a-InGaZnO (In:Ga:Zn = 4:1:1), Zn atom (bonded to 4 O; 2.83 Å from the defect) at interstitial H (charge -1; as H on metal; nearest metals In at 1.8 Å, In at 2.1 Å, Zn at 2.2 Å, Zn at 2.8 Å and Ga at 3.0 Å) by DFT-r2SCAN (remark: not checked against measurements; a learned potential made the glass; the structure isn't a minimum in HSE06; usually not the lowest form at this charge; without the cell's charged background, about 0.2 eV higher per unit of positive charge; with the core hole its sign may differ) → initial-state chemical shift of the Zn 1s binding energy from its mean in the defect-free film -0.25 eV, initial-state ΔBE(Zn 1s) vs. the same atom without the defect 0.02 eV
amorphous ternary oxide containing gallium and zinc in a mole ratio of 5 to 1, Zn atom (neighbours O at 2.02, 2.14, 2.19 and 2.29 Å; H at 1.64 Å; nearest metal Ga at 2.91 Å; 1.64 Å from the defect) at an O vacancy holding one H (charge -1; as H on metal; the missing O was bonded to 2 Ga and 1 Zn; nearest metals Ga at 1.2 Å, Ga at 1.8 Å, Zn at 2.5 Å, Ga at 3.3 Å and Ga at 3.3 Å) by DFT-r2SCAN (remark: not checked against measurements; a learned potential made the glass; metals trap two of the electrons, and in HSE06 such forms are almost never as stable as charge +1; without the cell's charged background, about 0.2 eV higher per unit of positive charge; with the core hole its sign may differ) → initial-state chemical shift of the Zn 1s binding energy from its mean in the defect-free film 0.42 eV, initial-state ΔBE(Zn 1s) vs. the same atom without the defect -0.14 eV
amorphous ternary oxide containing gallium and zinc in a mole ratio of 1 to 5, Zn atom (with a share of the trapped electrons; neighbours O at 1.95, 1.97 and 2.16 Å; nearest metal Zn at 2.55 Å; 1.59 Å from the defect) at an O vacancy (charge 0; the missing O was bonded to 4 Zn; nearest metals Zn at 1.6 Å, Zn at 1.7 Å, Zn at 1.7 Å, Zn at 1.9 Å and Zn at 3.7 Å) by DFT-r2SCAN (remark: not checked against measurements; a learned potential made the glass; with the core hole its sign may differ) → initial-state chemical shift of the Zn 1s binding energy from its mean in the defect-free film 1.16 eV, initial-state ΔBE(Zn 1s) vs. the same atom without the defect 1.34 eV
a-InGaZnO4 model prepared by cooling at 3 K/ps, Zn atom (bonded to 4 O; 2.90 Å from the defect) at an O vacancy holding two H (charge +2; as one H on metal and a hydroxyl; the missing O was bonded to 1 In, 1 Ga and 1 Zn; nearest metals In at 2.0 Å, Ga at 2.0 Å, Zn at 2.5 Å, Zn at 2.9 Å and Ga at 2.9 Å) by DFT-r2SCAN (remark: not checked against measurements; a learned potential made the glass; without the cell's charged background, about 0.2 eV higher per unit of positive charge; with the core hole its sign may differ) → initial-state chemical shift of the Zn 1s binding energy from its mean in the defect-free film 0.15 eV, initial-state ΔBE(Zn 1s) vs. the same atom without the defect 0.01 eV
a-InGaZnO (In:Ga:Zn = 5:1:3), Zn atom (bonded to 4 O; to 5 O without the defect; 2.74 Å from the defect) at an O vacancy holding one H (charge -1; as H on metal; the missing O was bonded to 2 In, 1 Ga and 1 Zn; nearest metals In at 1.8 Å, In at 1.9 Å, In at 2.7 Å, In at 3.3 Å and Ga at 3.6 Å) by DFT-r2SCAN (remark: not checked against measurements; a learned potential made the glass; it may ionize in a larger cell; metals trap two of the electrons, and in HSE06 such forms are almost never as stable as charge +1; without the cell's charged background, about 0.2 eV higher per unit of positive charge; with the core hole its sign may differ) → initial-state chemical shift of the Zn 1s binding energy from its mean in the defect-free film -0.01 eV, initial-state ΔBE(Zn 1s) vs. the same atom without the defect 0.26 eV
amorphous ternary oxide containing indium and zinc in a mole ratio of 1 to 2, Zn atom (neighbours O at 1.86, 1.94, 1.98 and 2.23 Å; nearest metal Zn at 2.79 Å; 2.59 Å from the defect) at interstitial H (charge +1; as a hydroxyl; nearest metals Zn at 2.4 Å, Zn at 2.6 Å, Zn at 2.6 Å, In at 2.7 Å and Zn at 2.8 Å) by DFT-r2SCAN (remark: not checked against measurements; a learned potential made the glass; without the cell's charged background, about 0.2 eV higher per unit of positive charge; with the core hole its sign may differ) → initial-state chemical shift of the Zn 1s binding energy from its mean in the defect-free film 0.61 eV, initial-state ΔBE(Zn 1s) vs. the same atom without the defect 0.72 eV
a-InGaZnO (In:Ga:Zn = 5:1:6), Zn atom (bonded to 5 O; 3.42 Å from the defect) at an O vacancy (charge 0; the missing O was bonded to 2 In and 2 Zn; nearest metals Zn at 2.1 Å, In at 2.3 Å, Zn at 2.3 Å, In at 2.5 Å and Zn at 2.9 Å) by DFT-r2SCAN (remark: not checked against measurements; a learned potential made the glass; it may ionize in a larger cell; with the core hole its sign may differ) → initial-state chemical shift of the Zn 1s binding energy from its mean in the defect-free film -0.07 eV, initial-state ΔBE(Zn 1s) vs. the same atom without the defect 0.04 eV
amorphous In-Ga-Zn oxide (In:Ga:Zn = 4:2:3), Zn atom (bonded to 5 O; 3.54 Å from the defect) at interstitial H (charge +1; as a hydroxyl; nearest metals In at 2.6 Å, In at 2.7 Å, Zn at 2.9 Å, In at 3.2 Å and In at 3.3 Å) by DFT-r2SCAN (remark: not checked against measurements; a learned potential made the glass; without the cell's charged background, about 0.2 eV higher per unit of positive charge; with the core hole its sign may differ) → initial-state chemical shift of the Zn 1s binding energy from its mean in the defect-free film -0.06 eV, initial-state ΔBE(Zn 1s) vs. the same atom without the defect 0.04 eV
a-InGaZnO (In:Ga:Zn = 1:3:6), Zn atom (bonded to 4 O; to 5 O without the defect; 2.01 Å from the defect) at an O vacancy (charge 0; the missing O was bonded to 1 Ga and 3 Zn; nearest metals Zn at 1.5 Å, Ga at 1.5 Å, Zn at 2.0 Å, Zn at 2.3 Å and Zn at 3.4 Å) by DFT-r2SCAN (remark: not checked against measurements; a learned potential made the glass; with the core hole its sign may differ) → initial-state chemical shift of the Zn 1s binding energy from its mean in the defect-free film 0.90 eV, initial-state ΔBE(Zn 1s) vs. the same atom without the defect 0.51 eV
amorphous ternary oxide containing gallium and zinc in a mole ratio of 2 to 1, Zn atom (neighbours O at 1.92, 1.98 and 2.08 Å; H at 1.75 Å; nearest metal Zn at 2.95 Å; 1.75 Å from the defect) at an O vacancy holding one H (charge -1; as H on metal; the missing O was bonded to 2 Ga and 2 Zn; nearest metals Ga at 1.1 Å, Ga at 1.7 Å, Zn at 2.5 Å, Ga at 3.2 Å and Zn at 3.4 Å) by DFT-r2SCAN (remark: not checked against measurements; a learned potential made the glass; metals trap two of the electrons, and in HSE06 such forms are almost never as stable as charge +1; includes a lasting rearrangement of the glass; without the cell's charged background, about 0.2 eV higher per unit of positive charge; with the core hole its sign may differ) → initial-state chemical shift of the Zn 1s binding energy from its mean in the defect-free film 0.37 eV, initial-state ΔBE(Zn 1s) vs. the same atom without the defect 0.00 eV
amorphous In-Ga-Zn oxide (In:Ga:Zn = 3:1:2), Zn atom (bonded to 5 O; 3.48 Å from the defect) at an O vacancy (charge 0; the missing O was bonded to 2 In and 1 Ga; nearest metals In at 1.7 Å, In at 2.3 Å, Ga at 2.4 Å, Ga at 3.1 Å and Zn at 3.5 Å) by DFT-r2SCAN (remark: not checked against measurements; a learned potential made the glass; it may ionize in a larger cell; with the core hole its sign may differ) → initial-state chemical shift of the Zn 1s binding energy from its mean in the defect-free film -0.07 eV, initial-state ΔBE(Zn 1s) vs. the same atom without the defect 0.04 eV
a-InGaZnO (In:Ga:Zn = 1:1:2), Zn atom (bonded to 5 O; 3.59 Å from the defect) at an O vacancy (charge +2; the missing O was bonded to 2 Ga and 1 Zn; nearest metals Ga at 2.1 Å, Zn at 2.4 Å, Zn at 3.1 Å, Ga at 3.2 Å and Zn at 3.5 Å) by DFT-r2SCAN (remark: not checked against measurements; a learned potential made the glass; without the cell's charged background, about 0.2 eV higher per unit of positive charge; with the core hole its sign may differ) → initial-state chemical shift of the Zn 1s binding energy from its mean in the defect-free film -0.04 eV, initial-state ΔBE(Zn 1s) vs. the same atom without the defect 0.20 eV